## CaPdO3 in C2/m
r2SCAN results
me*: 2.31 m0

## LaScPt₂Ga₂ in P3̄m1
PBEsol results
bulk modulus B: 112 GPa

## Sr₄Al₆O₁₂Te sodalite
HSE06 results
unit-cell parameter a: 9.388 Å
density: 3.339 g/cm3
mean nearest-neighbour distance: 1.946 Å

## CsZnGaF₆ in P312, at the lattice parameters of CsZnAlF₆
r2SCAN results
static dielectric constant: 5.2

## In4P3As in P3m1
r2SCAN results
volume: 26.4 Å3/atom

## lanthanum yttriate (LaYO₃) in P3̄m1, P = 2.5 GPa
r2SCAN results
unit-cell parameter a: 3.784 Å
lattice parameter c: 11.85 Å
density: 6.233 g/cm3
mean nearest-neighbour distance: 2.338 Å
shortest O–neighbor distance in the first coordination shell: 2.250 Å
largest O–ligand distance in the first coordination shell: 3.131 Å

## BaSrTe₂O₈ in R3̄
r2SCAN+D3(BJ) results
remark: without LO-TO splitting
highest Γ-point phonon frequency: 814 cm-1

## FrBrCl in C2/m, P = 3 GPa
PBEsol results
volume: 34.7 Å3/atom

## MgZnHg₂O₄ in P1̄
r2SCAN results
hole conductivity effective mass (directional harmonic mean): 1.221 m0
maximum zone-centre phonon frequency ω_max of the modelled cell: 631.9 cm-1
alloy formation enthalpy from the C2/c parent compounds MgHgO₂ and ZnHgO₂: -0.065 meV per atom

## Ga₄B₃As₇ in R3m
PBEsol results
bulk modulus B: 87 GPa

## VRuCo₂ in P4/mmm
HSE06 results
bulk modulus B: 293 GPa

## ZnCd5Se6 in C2
optPBE-vdW results
formation enthalpy: -0.53 eV atom⁻¹

## Sc₂AlInO₆ in P2₁/c
r2SCAN+D3(BJ) results
remark: doubtful: the cell and its end members may not have kept one structure
alloy formation enthalpy from the Pnma parent compounds ScAlO₃ and ScInO₃: 21.81 meV per atom

## Hf2WAl3 in R-3m, +3% uniaxial strain along [0001]
AM05 results
electronic density of states near the Fermi level (within about 0.2 eV): 0.658 states/eV per atom
energy difference ΔE with respect to the unstrained lattice: 10.80 meV per atom
stress along the uniaxial loading direction (positive for tension): 6.779 GPa

## KNa₃Te₂ in P4̄m2, at the lattice parameters of KNa₃Se₂
HSE06 results
calculated lowest direct band-gap energy E_dir: 3.415 eV

## Pb₂SiGe₃ in Cm
r2SCAN+SOC results
volume: 27.7 Å3/atom